Computed values

Compound; Space group; System; Functional; Remark; Result
monoclinic LiSm2YTe5; C2/m; -; r2SCAN; 4f moments left out; net magnetic moment 0.0 μB/atom
Zr(HPO4)F2; P-1; -; r²SCAN+rVV10; -; "shear modulus 19 GPa; Young's modulus 49 GPa"
orthorhombic Ag4Cu3F10; Immm; -; r²SCAN+U; -; formation energy -1.5 eV/atom
monoclinic LaWO5; P2_1/c; -; r²SCAN+rVV10; -; "density 6.02 g/cm³; energy above competing phases 112 meV/atom; cohesive energy 6.59 eV/atom"
rhombohedral CaTiSi2Se6; R3; -; r2SCAN; -; volume 26 Å³/atom
Y5N4; P21; -; r2SCAN; -; theoretical band gap 0.0 eV
tetragonal LiGaSn2P4; I-4; light: lamp, lifetime: 1, gap: HSE06, bands: semilocal; AMSET (on r²SCAN's bands); -; "mobility of electrons in the cell 636.6 cm²/(V s); mobility of holes in the cell 134.0 cm²/(V s)"
NiGa2Sb3; P3m1; -; r²SCAN+rVV10; -; volume 24 Å³/atom